## amorphous HfO<sub>2</sub> with a surface OH density of 6.7 nm⁻², Cl atom (bonded to Ta) of intact adsorbed TaCl5, surface concentration Γ = 0.84 nm⁻²
r²SCAN+rVV10 results
remark: one small patch, and a learned potential made the glass; a bond of the surface opens
bond length Cl-Ta: 2.31 Å
height above the adsorbate-free surface's top heavy atom: 2.2 Å

## one Rh atom on a free-standing trigonal-prismatic (1H) TaS<sub>2</sub> monolayer missing one S atom from its upper face
rev-vdW-DF2 results
remark: not checked against measurements
barrier to pass through the sheet from where it lands (from above): 2.06 eV
barrier to pass through the sheet from where it lands (from below): 2.10 eV